Simulation summary

compound; system; theory; remark; result
α-cristobalite SiO2(101) terminated by 4.9 non-geminal single silanol groups per nm²; "reaction O-SiH2(NEt2)* → O-SiH2(NHEt)* + CH2=CH2 (alkene elimination; following O-H* + SiH2(NEt2)2 → O-SiH2(NEt2)* + HNEt2; the grafted Si is bonded to one O of the surface), 1.63 nm² slab cell"; r²SCAN+rVV10; not checked against measurements; "activation barrier 2.02 eV; reverse barrier (from the adsorbed products) 1.10 eV"
otherwise H-passivated Si(001)-2×1 surface with rebonded SB steps; reaction Si2H6(g) → Si2H5* + H* (dissociative adsorption) at two neighbouring rebonded atoms at a step's foot (bare Si and bare Si), 4.73 nm² slab cell; r²SCAN+rVV10; this method missed its lab check on barriers; "activation barrier (from the adsorbed state) 0.08 eV; transition-state energy (relative to the separated reactants) -0.32 eV; reverse barrier 2.28 eV; overall barrier (largest rise from any state to a later one) 0.08 eV"